According to r²SCAN+U, CoMn2O5 in P21 has a formation enthalpy of -1.68 eV per atom.
According to r²SCAN+U, CoMoF5 in I-4 has a formation enthalpy of -2.52 eV per atom.
At the r²SCAN level, CaSiAs2S6 in P-1 shows a formation enthalpy of -0.74 eV per atom.
At the r²SCAN+rVV10 level, Mg3Al2Sb2 in R-3m shows a formation enthalpy of -0.22 eV per atom.
At the r²SCAN+rVV10 level, CuInZrTe4 in P3m1 shows a formation enthalpy of -0.60 eV per atom.
At the r²SCAN level, MnIr3 in R-3m shows a formation enthalpy of -0.17 eV per atom.
At the r²SCAN+rVV10 level, cubic N2O4 in Im-3 (no spin) shows a formation enthalpy of -0.23 eV per atom.
According to r²SCAN, La5Ni2As in P21/c has a formation enthalpy of -0.56 eV per atom.
According to r²SCAN, Li2VN2 in P42/nmc has a formation enthalpy of -0.87 eV per atom.
At the r²SCAN level, SrCuScF6 in P1 shows a formation enthalpy of -3.55 eV per atom.
According to r²SCAN+U, NaFe5O8 in Cm has a formation enthalpy of -1.70 eV per atom.
At the r²SCAN+rVV10 level, RhZrSbSe5 in Pnma shows a formation enthalpy of -0.85 eV per atom.
In experiments on InSe (phase not stated), the formation enthalpy is -28.2 kcal/mol (298 K, combustion calorimetry). At the r²SCAN+rVV10 level, InSe in R-3 shows a formation enthalpy of -0.56 eV per atom.
At the r²SCAN level, GdO in P21/m shows a formation enthalpy of -3.06 eV per atom.
At the r²SCAN level, BaTi5Al3 in P4/nmm shows a formation enthalpy of -0.18 eV per atom.
At the r²SCAN+U level, BiMnTeO6 in P21/c shows a formation enthalpy of -1.53 eV per atom.
In the lab, FeS (pyrrhotite-α) shows a formation enthalpy of -100 kJ/mol (298 K). At the r²SCAN+rVV10 level, FeS in Pnma shows a formation enthalpy of -0.49 eV per atom.
According to optB86b-vdW, MgZnScAlS5 in Pm has a formation enthalpy of -1.40 eV per atom.
According to r²SCAN, Rh2Zn2H in Cmce has a formation enthalpy of -0.32 eV per atom.
At the r²SCAN+rVV10 level, AgRuS3 in R-3c shows a formation enthalpy of -0.13 eV per atom.
According to r²SCAN, Ti2GeWN6 in P21/c has a formation enthalpy of -0.85 eV per atom.
According to r²SCAN+rVV10, CuGa2RhS5 in Cmc21 has a formation enthalpy of -0.71 eV per atom.
According to HSE06, YbSc2S4 in Pnma has a formation enthalpy of -2.19 eV per atom.
According to r²SCAN+rVV10, In2SiTe5 in P2221 has a formation enthalpy of -0.28 eV per atom.